DFT results

Formula	Space group	System	Functional	Remark	Result
NiFe5O8	R-3m	(0001) surface, ending in half a plane of Ni over Fe	r2SCAN meta-GGA	-	directionally averaged tensile surface stress -2.4 N/m
GaN	-	Sr-for-Ga substitution (SrGa)	r2SCAN with HSE06 band edges	further charges may be stable	photoluminescence linewidth at 300 K for recombination of a conduction-band electron with the defect in charge state 0 0.45 eV